Calculated properties

CHCHCHC* → CCHCHC* + H* on the Si-terminated C54-TiSi$_2$(111) surface | r2SCAN+rVV10//rev-vdW-DF2 (remark: the same calculation in rev-vdW-DF2 missed its lab check; the surface itself rearranges) | E$_a$ from the adsorbed reactant 1.17 eV
rutile SnO$_2$, O-site P | DD-RSH-CAM (remark: a charge may not be stable; the host's gap may be too wide; this method missed its lab check) | charge-state transition level (1+/3+) referenced to the VBM 3.55 eV | charge-state transition level (1+/3+) under the CBM 0.59 eV
freestanding (001)-oriented ZrO$_2$ thin film 4 cation layers thick, cut from the ferroelectric orthorhombic Pca2_1 phase, polar along c, 2 O removed from each face per 27 Å² cell and 2 F added per O removed, polarity labels refer to the as-cut slab | r2SCAN on r2SCAN+rVV10 geometries (remark: not checked against measurements; the film left that phase as it relaxed, and what it became depends on the search; rough, as the bare film leaves this phase) | E(products) − E(reactants) per O replaced by 2 F when the clean slab reacts with HF and liberates H$_2$O -2.528 eV
2H-WS$_2$, S-site C, 2H polytype, at the measured lattice, charge -2, atom: W with 1 C at 2.03 Å and 5 S at 2.41 to 2.43 Å, 2.0 Å from the defect | HSE06 ΔSCF on r2SCAN geometries (remark: such values missed their lab check, which had only other elements) | W 4f core-level binding energy shift from the defect-free crystal -1.19 eV
tetragonal (P42/nmc) HfO2 with La on 6.25% of the cation sites and F on 3.12% of the anion sites, stress-free, one quasi-random Hf30La2O62F2 cell | LDA (remark: not checked against measurements) | pseudocubic short-axis length 5.044 Å | intermediate-length cell edge in the pseudocubic setting 5.064 Å | longest pseudocubic axis 5.131 Å
lone Re atom on free-standing graphene with a divacancy edge-decorated by one H per rim atom (4 rim atoms) | r2SCAN+rVV10 (remark: this method missed its lab check; a second code binds it more weakly; a lower state that displaces an atom of the sheet isn't counted) | −ΔE$_{ads}$ at the most stable site, relative to the free atom 2.85 eV
α-Al$_2$O$_3$ (R-3c), Al-site Rh, isotropic average, with 1e20 neutral defects per cm³ | PBEsol (partly with r2SCAN force constants) + T-matrix and Boltzmann transport (remark: the same calculation in r2SCAN missed its lab check) | κ$_{lat}$ at room temperature with the defects modeled as pure mass disorder 29.0 W/mK | lattice thermal conductivity at room temperature with defect scattering from force-constant changes only 34.1 W/mK
hydroxylated β-Ga2O3(010), with 5.8 terminal OH and 5.8 bridging OH per nm², O atom (in ClMoO2; bonded to Mo, and to Ga of the surface; accepting an H bond from O) of the adsorbed product of the step O-H* + MoO2Cl2 → O-MoO2Cl* + HCl, coverage 0.73 per nm² | PBEsol ΔSCF on r2SCAN+rVV10 geometries (remark: not checked against measurements; the product may have lower forms) | O 1s BE shift (reference: O attached to Mo in MoO$_2$Cl$_2$ vapor) -2.25 eV
gas-phase ion-pair formation e⁻ + ZrF2(NMe2) → ZrF(NMe2)⁺ + F⁻ + e⁻ | r2SCAN-D4//ωB97X-D3(BJ) (remark: not checked against measurements) | thermochemical threshold E$_{th}$(0 K) 9.75 eV
gas-phase dissociative electron attachment e⁻ + SnMe2(OH) → SnMe(OH) + CH3⁻ | r2SCAN-D4//ωB97X-D3(BJ) (remark: not checked against measurements) | thermochemical threshold E$_{th}$(0 K) 1.33 eV
CCHCHC adsorbed on Al/Ir-terminated IrAl(110) | rev-vdW-DF2 | Bader net charge Q$_{ads}$ -1.41 e | work function change upon adsorption at one adsorbate per 1.02 nm² -0.44 eV | wavenumber of the stiffest harmonic adsorbate mode 3048 cm^-1
Ir(111), with a quarter layer of O in fcc hollows (2×2), P atom (bonded to 3 H, and to Ir of the surface) of intact adsorbed PH3, coverage 0.98 per nm² | r2SCAN ΔSCF on r2SCAN+rVV10 geometries (remark: not checked against measurements; at best metastable, as a reacted form is lower) | P 2p3/2 CLS relative to P coordinated to 3 H in an isolated PH$_3$ molecule, with the pre-adsorption surface work function added -0.66 eV | initial-state P 2p3/2 binding energy shift (vs. P bound to 3 H in gaseous PH$_3$, work function of the adsorbate-free surface added) 2.45 eV | relaxation contribution to the P 2p3/2 chemical shift relative to P bonded to 3 H in the free PH$_3$ molecule, after addition of the adsorbate-free substrate's work function -3.11 eV
O-site N dopant in amorphous InGaZnO (In/Ga/Zn = 5/1/3), O site with d(O–Zn) = 2.06 Å and d(O–In) = 2.09, 2.12, 2.46 Å in the defect-free cell, ε$_F$ at CBM, μ = ½E(N$_2$) and ½E(O$_2$) | HSE06 (relaxed in HSE06) (remark: a learned potential made the glass; not checked against measurements, and a related check on crystals missed; one site in one model) | formation energy of the defect in the +1 charge state 5.35 eV | formation energy of the defect in the 0 charge state 4.60 eV | formation energy of the defect in the -1 charge state 4.17 eV
pristine (100) surface of TiN, reaction [C4H9S]* + MoO2Br2 → Br* + [C4H9S]MoO2Br at a full inhibitor layer of butanethiol (bound by BuSH → C4H9S* + ½ H2; 5.6 per nm²), cell footprint 1.78 nm², gas pressure set to 10 Pa | transition-state theory on r2SCAN+rVV10 (remark: not checked against measurements; from a constrained structure, not a true saddle; the reference layer relaxed to a lower form; the top may be a constrained point on the way into the layer; with estimated vibrations) | log10 of the prefactor of the reaction from the adsorbed state in s⁻¹ at 400 °C 12.6 | log10[k(400 °C)/s⁻¹] for the adsorbed precursor state reacting -1.9
a-InGaO (In:Ga = 3:1), Ga atom (neighbours O at 1.94, 1.95, 1.95 and 1.98 Å; H at 1.66 Å; nearest metal In at 2.96 Å; 1.66 Å from the defect) at an O vacancy holding two H (charge 0; as two H on metals; the missing O was bonded to 2 In and 2 Ga; nearest metals Ga at 2.1 Å, In at 2.1 Å, Ga at 2.2 Å, In at 2.5 Å and Ga at 3.3 Å) | r²SCAN (remark: not checked against measurements; a learned potential made the glass; with the core hole its sign may differ) | Ga 1s XPS binding energy shift (initial-state approximation) referenced to the mean of all Ga sites in the defect-free film 0.02 eV | initial-state Ga 1s core-level shift (CLS) from the same atom's binding energy in the pristine structure 0.11 eV
amorphous SiO$_2$ surface bearing 4.1 OH groups per nm², CF3C2H4SH adsorbed, surface cell area 1.45 nm² | optB88-vdW//r2SCAN+rVV10 (remark: not checked against measurements; one patch of a glass that a learned potential made; the slab has a lower form) | molecular ΔE$_{ads}$ (negative for binding) -0.95 eV
gas-phase reaction Zn(triaz)2 → Zn(triaz) + triaz, triaz: 1,3-diisopropyltriazenido | PBE0-D3(BJ) (remark: not checked against measurements) | bond strength as the dissociation enthalpy at T = 298 K 342.5 kJ/mol | entropy of reaction, ΔS$_{rxn}$ (T = 298 K, P = 1 bar) 221 J/(mol K)
thermal atomic layer deposition of RuSi from sequential pulses of RuCl4, SiHCl3 and H2 on the Ru/Si-terminated (110) surface of CsCl-type RuSi, doses: 10 Pa for 2 s then 100 Pa for 10 s then 100 Pa for 10 s, with 5 s purges | a mean-field microkinetic model on r2SCAN+rVV10//rev-vdW-DF2 (worse than guessing on published processes) (remark: this model missed its lab check; growth from the precursor alone may be false; some by-products' volatility is assumed; the precursor may be bound too weakly, as this method favours another spin; self-limited growth, off the film's composition; the amount may depend on the film's assumed reach) | net growth per cycle (GPC) of Ru at 300 °C 5.9 atoms/nm² | net growth per cycle (GPC) of Si at 300 °C 8.8 atoms/nm²
reaction TiCl* + H* → Ti* + HCl* on Si-terminated TiSi(210) (axes b < c < a) | rev-vdW-DF2 (remark: this method puts whole depositions too far uphill) | reaction energy at infinite separation of the adsorbed species 2.30 eV
amorphous HfO$_2$ surface bearing 6.7 OH groups per nm², reaction Hf(NEtMe)4 → HfC12H32N4(H)* (in which the surface's O-H bond parts, with what it took from the surface in brackets; Hf(NEtMe)4 = tetrakis(ethylmethylamido)hafnium) at a full inhibitor layer of acetic acid (bound by AcOH + OH* → C2H3O2* + H2O; 6.7 per nm²), less one molecule per cell,, cell footprint 1.19 nm², gas pressure set to 10 Pa | transition-state theory on optB88-vdW//r2SCAN+rVV10 (remark: not checked against measurements; crowded by its periodic images; one patch of a glass that a learned potential made; the product can fall back, so it assumes a further step that takes 1 s; with estimated vibrations) | log10(r$_{net}$ / s⁻¹) per site at 150 °C, competing reactions neglected -3.7 | log10(r$_{net}$ / s⁻¹) per site at 250 °C, competing reactions neglected -4.2 | log10(r$_{net}$ / s⁻¹) per site at 350 °C, competing reactions neglected -5.1
Mo(110) with half a monolayer of O adsorbed at three-fold hollows in a (2×1) pattern, surface Mo atom (bonded to O and 10 Mo, and to S of the adsorbate; 1.1 Å below the adsorbate-free surface's top heavy atom) beside intact adsorbed thiophene, areal coverage of 0.89 per square nanometer | r2SCAN ΔSCF on r2SCAN+rVV10 geometries (remark: its lab check passed, but had no case like this) | molybdenum 3d5/2 electron binding energy below the Fermi level after calibration against a single experimental peak 228.08 eV | molybdenum 3d5/2 core-electron binding energy shift (ΔCEBE) from the same level in the substrate 0.18 eV | initial-state contribution to the substrate-referenced molybdenum 3d5/2 binding-energy shift 0.34 eV | final-state component of the Mo 3d5/2 CLS (referenced to the substrate line) -0.16 eV
F-doped amorphous In-Ga-O (one F_O, In:Ga = 1:1), O site with bond lengths of 1.82, 2.01 Å (O–Ga) and 2.16, 2.20 Å (O–In) before defect formation, ε$_F$ at the CBM, μ = ½E(F$_2$) and ½E(O$_2$) | HSE06 (remark: a learned potential made the glass; not checked against measurements; one site in one model) | formation energy of the defect in the +1 charge state -0.88 eV | formation energy of the defect in the -1 charge state 1.15 eV
coherent rutile TiO$_2$/HfO$_2$ multilayer with periodic (001) stacking, 7 and 1 cation planes in turn, stress-free, space group Pmna, the ideal rutile cell's axes a ≤ b, single domain at 0 K and fixed strain | LDA (remark: the same calculation in r2SCAN+rVV10 missed its lab check; undoped rutile TiO2 comes out much too soft) | average static permittivity ⟨ε$_s$⟩ 174 | cross-plane static dielectric constant κ 231 | static relative permittivity along the a axis 145 | static dielectric constant along b 145 | static permittivity ε$_c$ 231
scission of surface-bound Sc(C$_2$H$_5$)I$_2$ into surface-bound ScI$_2$ and C$_2$H$_5$ on the Al/Sc termination of Al$_3$Sc(111) | rev-vdW-DF2 | transition-state Sc–C bond length for the bond being broken 2.95 Å | absolute value of the transition-state imaginary frequency, frozen slab 92 cm^-1 | net Bader charge of the adsorbate at the transition state -0.56 e | ZPE(TS) − ZPE(reactant state) -0.03 eV